Computed values

Crystal; Case; Functional; Remark; Ionization energy [eV]
PtSSe; ultrathin sheet; HSE03; doubtful; 6.8
TiSSe; ultrathin sheet, on the lattice of SnSSe; PBE; doubtful; 6.0